LDA gives Au4CuAgSn6 in P3m1 (remark: doubtful: it includes the strain energy of another functional's geometry) an excess enthalpy over a mechanical mixture of P-6m2 Au2CuSn3 and P-6m2 Au2AgSn3 of 0.746 meV/atom.